Calculated properties

When AtBr₂Cl [Cmc2₁] is calculated with rVV10, the harmonic average of the effective mass of holes over crystal directions is 1.299 m₀, the Hill-averaged shear modulus G_H is 6.97 GPa, the Young's modulus E in the Hill approximation is 18.51 GPa, the highest phonon frequency at q = 0 for the cell used in the calculation is 242.7 cm⁻¹, the ΔE_mix vs. Cmc21 AtCl₃ and Cmc21 AtBr₃ is -5.046 meV atom⁻¹ and the ν (Hill average) is 0.328.